When gallium aluminum antimonide (GaAlSb₂) (space group R3m) is calculated with HSEsol, the average volume per atom is 28 A^3/atom. When LuTi2N (space group Cmmm) is calculated with r²SCAN, the average volume per atom is 16 A^3/atom.